- KRhF6 in R-3m, (11-20) surface, 7.5 Å film: BLYP (remark: doubtful: it includes the strain energy of another functional's geometry) surface energy 0.1 J/m2
- Rh3CoGa4 in P4/mmm, (110) surface, 4.2 Å film: PBEsol+SOC vacuum work function 4.8 eV
- BaMoO4 in P21/m, (100) surface, 13.8 Å film: HISS+SOC VBM depth below vacuum 7.9 eV
- CdCs₂AsH (100) in No. 11, 14.5 Å film: GGA-PBEsol CBM depth below vacuum 0.9 eV
- PtLa₂Ge₃ in No. 25, K substitutional on La (next to 8 Ge and 4 Pt), 1 in 8: GGA-PBEsol mean density of states in a window of roughly ±0.4 eV centred on E_F 0.458 states/eV per atom
- In₂Cu₆Y₆Ge in No. 12: GGA-PBEsol mean atomic volume 20 Å³ per atom
- cubic double perovskite TaHoBa₂O₆, vanadium substitutional on Ta, 1 in 4: r²SCAN (remark: doubtful) calculated largest E_g near the Fermi energy 1.398 eV, calculated E_LUMO − E_HOMO 1.398 eV
- C15 Cr₂Ti, Mn substitutional on Ti, 1 in 8: SevenNet-l3i5 (machine-learned potential) substitutional energy 0.9 eV